Crystal & Space group & Method & Remark & Result & measured \\
\hline
cubic Y$_2$O$_3$ & - & LAK & doubtful: it includes the strain energy of another functional's geometry & formation energy -3.94 eV/atom & formation enthalpy = -455.4 kcal/mol (cubic, 298 K) \\
La3Al5SnO14 & P321 & G0W0+BSE & - & refractive index at 589 nm with excitons 1.862 & - \\